DFT results

Within PET-OMat-S (machine-learned potential), 2H-SiC [P63mc] is found to have an energy relative to the P3m1 structure of 5.93 meV/atom.